{"compound": "Y3Sc3FeSb2", "space_group": "Amm2", "system": "-1% strain applied along the [010] axis", "method": "LAK", "near-Fermi-level density of states (DOS, window half-width ≈ 0.2 eV) [states/eV per atom]": 0.849}
{"compound": "hafnium trialuminide", "space_group": "Pm-3m", "system": "fixed HfRh3 cell", "method": "DFT-LDA", "near-Fermi-level density of states (DOS, window half-width ≈ 0.2 eV) [states/eV per atom]": 0.402}
{"compound": "BaSrZrNbO6", "space_group": "P4mm", "system": "+2.4% biaxial strain in the (100) plane, other dimensions held", "method": "DFT (PBE)", "near-Fermi-level density of states (DOS, window half-width ≈ 0.2 eV) [states/eV per atom]": 0.253, "strain energy [meV per atom]": 17.66, "mean biaxial stress (tension positive) [GPa]": 8.072}
{"compound": "SrHfSb6", "space_group": "Cm", "system": "at 3 GPa", "method": "LAK", "near-Fermi-level density of states (DOS, window half-width ≈ 0.2 eV) [states/eV per atom]": 0.413}
{"compound": "BiNbSe4", "space_group": "P-6m2", "method": "r2SCAN meta-GGA", "near-Fermi-level density of states (DOS, window half-width ≈ 0.2 eV) [states/eV per atom]": 0.811}
{"compound": "WTiO4", "space_group": "Cmmm", "method": "DFT (PBEsol)", "near-Fermi-level density of states (DOS, window half-width ≈ 0.2 eV) [states/eV per atom]": 0.615}
{"compound": "Ag2Cu3", "space_group": "R-3m", "method": "r2SCAN meta-GGA", "near-Fermi-level density of states (DOS, window half-width ≈ 0.2 eV) [states/eV per atom]": 0.267}
{"compound": "CaCo2CO", "space_group": "Fmmm", "system": "at 4 GPa", "method": "DFT (PBE)", "near-Fermi-level density of states (DOS, window half-width ≈ 0.2 eV) [states/eV per atom]": 0.487}
{"compound": "MgCu2SiO4", "space_group": "P-3m1", "system": "at 4 GPa", "method": "DFT (PBE)", "remark": "doubtful", "near-Fermi-level density of states (DOS, window half-width ≈ 0.2 eV) [states/eV per atom]": 0.315}
{"compound": "HgZn2Sn", "space_group": "F-43m", "system": "at 4 GPa", "method": "WC", "remark": "doubtful", "near-Fermi-level density of states (DOS, window half-width ≈ 0.2 eV) [states/eV per atom]": 0.358}
{"compound": "L12 TaRh3", "method": "vdW-DF-cx", "near-Fermi-level density of states (DOS, window half-width ≈ 0.2 eV) [states/eV per atom]": 0.539, "average electron speed at the Fermi level [10⁵ m/s]": 5.282, "G_VRH [GPa]": 168.9, "Young's modulus (Voigt–Reuss–Hill average) [GPa]": 425.5, "elastic stiffness coefficient c11 [GPa]": 456.2, "elastic stiffness coefficient c12 [GPa]": 214.2}
{"compound": "TaWMoAs3", "space_group": "Amm2", "system": "fixed TaWMoP3 cell", "method": "r2SCAN meta-GGA", "near-Fermi-level density of states (DOS, window half-width ≈ 0.2 eV) [states/eV per atom]": 0.417}